First-principles data

Formula  Symmetry  System  Functional  Remark  Result
C3Se2Cl4  P21/m, #11  neutral C vacancy defect (next to 2 C), 36-atom cell  r2SCAN+rVV10  -  net magnetic moment of the simulation cell (spin only) 0.000 μB; maximum spin magnetic moment on a single atom 0.466 μB
La2MgSiO6  I4/m, #87  substitutional Au on the Mg site, 1 in 4  r²SCAN  -  net magnetic moment of the simulation cell (spin only) 1.001 μB; maximum spin magnetic moment on a single atom 0.534 μB
ordered In0.5Ga0.5S  P63mc, #186  neutral Ga vacancy defect, 32-atom cell  r2SCAN+D3(BJ)  doubtful: the moment doesn't fit the electron count, so bands are partly filled on this k-mesh  net magnetic moment of the simulation cell (spin only) 0.774 μB; maximum spin magnetic moment on a single atom 0.073 μB
orthorhombic MgGeN2  -  substitutional Ta on the Ge site, 1 in 8  rMGGAC  -  net magnetic moment of the simulation cell (spin only) 0.926 μB; maximum spin magnetic moment on a single atom 0.561 μB
TaFeNi2O6  R3, #146  substitutional N on the O site (site 1 of 2), 1 in 24  PBEsol  -  net magnetic moment of the simulation cell (spin only) 19 μB; maximum spin magnetic moment on a single atom 3.690 μB
ordered TiW0.5Mo0.5Te4  Pmm2, #25  substitutional Cr on the Mo site, 1 in 4  HSEsol  -  net magnetic moment of the simulation cell (spin only) 3.665 μB; maximum spin magnetic moment on a single atom 3.389 μB
VRb2As2  Ibam, #72  substitutional Nb on the vanadium site, 1 in 6  PBEsol  doubtful: it relaxed to a cell whose proportions differ from the given one's by over 8%  net magnetic moment of the simulation cell (spin only) 6.003 μB; maximum spin magnetic moment on a single atom 1.275 μB
Na2Mn3Cl8  R-3m  Se substituting for Cl (3-fold site), 1 in 16  PBEsol  -  net magnetic moment of the simulation cell (spin only) 29 μB; maximum spin magnetic moment on a single atom 4.321 μB
Co8N  Fm-3m, #225  substitutional O on the N site, 1 in 4  HSE12s  -  net magnetic moment of the simulation cell (spin only) 62.66 μB; maximum spin magnetic moment on a single atom 2.354 μB
MnNaRb2O4  P21/m, #11  substitutional Ru on the Mn site, 1 in 4  PBEsol  -  net magnetic moment of the simulation cell (spin only) 7 μB; maximum spin magnetic moment on a single atom 1.447 μB
MnS2  -  neutral S vacancy defect in a sheet, 36-atom cell  LDA  doubtful: the moment doesn't fit the electron count, so bands are partly filled on this k-mesh  net magnetic moment of the simulation cell (spin only) 35.78 μB; maximum spin magnetic moment on a single atom 3.212 μB
Al7P5As2  R3m, #160  neutral As vacancy defect (site 1 of 2), 56-atom cell  r²SCAN  doubtful: the moment doesn't fit the electron count, so bands are partly filled on this k-mesh  net magnetic moment of the simulation cell (spin only) 0.778 μB; maximum spin magnetic moment on a single atom 0.077 μB
ordered Cs0.6Li0.4Br  Imm2, #44  neutral Li self-interstitial, 30-atom cell  N12  doubtful  net magnetic moment of the simulation cell (spin only) 0.340 μB; maximum spin magnetic moment on a single atom 0.018 μB
L12 Ni3Pt  -  substitutional Rh on the Pt site, 1 in 8  TASK  doubtful  net magnetic moment of the simulation cell (spin only) 23.59 μB
hexagonal CsAlF4  P-62m  Sn substituting for Al, 1 in 6  PBEsol  -  net magnetic moment of the simulation cell (spin only) 1 μB; maximum spin magnetic moment on a single atom 0.227 μB
CoAuNa4O5  Cmcm, #63  neutral Au vacancy defect, 44-atom cell  optB88-vdW  -  net magnetic moment of the simulation cell (spin only) 15 μB; maximum spin magnetic moment on a single atom 2.775 μB